Simulation summary

Crystal; Case; Method; Mean linear thermal expansion coefficient from 300 to 800 K by molecular dynamics with a universal interatomic potential [×10⁻⁶ K⁻¹]
chalcopyrite lithium gallium telluride; temperature: 800; PET-MAD, by classical dynamics; 17.3